DFT results

crystal, symmetry, case, theory, result
Fe3AsO7, R3m, ferromagnetic configuration, PBE, heat of formation -1.12 eV atom⁻¹
Ti8Si5Ge3, P2/m, +3% uniaxial strain along [001], PBEsol, d_max from Si to its first coordination shell 3.040 Å; average lateral strain -1.078 %
BaI2 (barium iodide), P-62m, -, PET-MAD-S 1.6+D3(BJ) (machine-learned potential), ΔE (vs. Pnma phase) 0.75 meV per atom
MgS (magnesium sulfide), P63mc, -, HSE06@PBE, computed minimum direct band gap 4.497 eV
TaPO, C2/m, -, SevenNet-l3i5 (machine-learned potential), incompressibility 110 GPa
MgLiP, P-62m, -, PET-OMat-S (machine-learned potential), heat of formation -0.72 eV atom⁻¹
Zn6AgAu, R-3m, -, PBE, D(E) averaged from about 0.2 eV below to about 0.2 eV above EF 0.223 states/eV per atom
CuAgO, Cmcm, -, PBEsol, computed bandgap energy 0.76 eV